Calculated properties

- bare NiSi(010), in the setting Pnma, whose b is the shortest axis, I atom (bonded to Si) of intact adsorbed SiI4, coverage 0.89 per nm²: r²SCAN ΔSCF on r²SCAN+rVV10 geometries (remark: not checked against measurements; the thin slab distorts; the surface is metastable, as it has a lower form; partly dissociated, with a bond stretched by over 18%; at best metastable, as a reacted form is lower; a charge-transfer final state, so the main line may lie higher) I 3d5/2 BE shift (after adding the work function of the surface without adsorbates, reference: I attached to Si in SiI4 vapor) -2.07 eV, electronic relaxation part of the work-function-corrected iodine 3d5/2 XPS shift vs. I attached to Si in SiI4 vapour (Φ of the adsorbate-free surface added) -2.12 eV
- amorphous SiO2 with 4.1 OH per nm², I atom (in I2Si; bonded to Si; one of 2 alike) of the adsorbed product of the step O-H* + O-SiI3* → (O)2SiI2* + HI (earlier: SiI4 binds at O-H and loses I as HI), coverage 0.69 per nm²: PBEsol ΔSCF on r²SCAN+rVV10 geometries (remark: not checked against measurements; one small patch, and a learned potential made the glass; the surface is metastable, as it has a lower form; the product may have lower forms) I 3d5/2 XPS chemical shift referenced to the I atom bonded to Si in the free SiI4 molecule -0.30 eV